Computed values

Compound	Symmetry	Method	Result
W₂CrFe₃	R3̄m, rhombohedral	r²SCAN	Bader volume averaged over W sites 16.1 Å3; Bader volume averaged over Cr sites 10.2 Å3; Bader volume averaged over Fe sites 11.1 Å3
Cr₃Ni	Cmmm, orthorhombic	r²SCAN	Bader volume averaged over Cr sites 12.2 Å3; Bader volume averaged over Ni sites 12.8 Å3